Crystal; Case; Functional; Remark; Result
a-InGaZnO4; "Ga atom (bonded to 4 O; 3.86 Å from the defect) at interstitial H (charge -1; as H on metal; nearest metals Zn at 1.7 Å, In at 1.8 Å, Ga at 2.9 Å, Zn at 3.0 Å and In at 3.2 Å)"; DFT-r2SCAN; "not checked against measurements; a learned potential made the glass; usually not the lowest form at this charge; includes a lasting rearrangement of the glass; without the cell's charged background, about 0.2 eV higher per unit of positive charge; with the core hole its sign may differ"; "initial-state Ga 1s binding-energy shift (relative to its element's mean in the defect-free film) -0.05 eV; initial-state Ga 1s binding-energy shift (relative to the same atom without the defect) -0.04 eV"
α-cristobalite SiO2(101) with 4.9 single silanols per nm²; reaction O-H* + MoCl5 → O-MoCl4* + HCl (first ligand exchange), 1.63 nm² cell; transition-state theory on HSE06-D3(BJ)//r²SCAN+rVV10 with a CCSD(T) cluster correction; r2SCAN+rVV10 missed its lab check on barriers; "log10 of the rate of crossing the barrier in s⁻¹ (from the gas at 1 Torr, per free site, 200 °C) 3.8; log10 of the rate of crossing the barrier in s⁻¹ (from the gas at 1 Torr, per free site, 300 °C) 2.9; log10 of the rate of crossing the barrier in s⁻¹ (from the gas at 1 Torr, per free site, 400 °C) 2.4; log10 of the rate constant of crossing the barrier in s⁻¹ (from the adsorbed state, 100 °C) 4.9; log10 of the rate constant of crossing the barrier in s⁻¹ (from the adsorbed state, 200 °C) 6.4; log10 of the rate constant of crossing the barrier in s⁻¹ (from the adsorbed state, 300 °C) 7.3"